## SrEuSi2N4 (No. 82)
DFT-r2SCAN results
Nv at 300 K: 3.3e+21 cm⁻³
energy separation to the next valence band of the same spin: 0.00 eV
energy separation between the spin-up and spin-down valence-band maxima: 2.13 eV